Simulation summary

Al4N2AsSb (Pmm2) (+2% biaxial strain in the (100) plane) was studied in HSE, where its computed band gap equals 0.00 eV.
HfV3O6 (R-3) (-2.4% biaxial strain in the (0001) plane) was studied in MGGAC, where its computed band gap equals 1.51 eV.